AsN (space group Cmc21); HSE06@PBE; calculated minimum direct band gap: 2.613 eV
chalcopyrite ZnSnAs2 (space group I-42d), (110) surface, 6.2 Å film; HSE06; calculated minimum direct band gap: 0.954 eV [lab value: bulk ZnSnAs2 (I-42d): band gap 0.67 eV]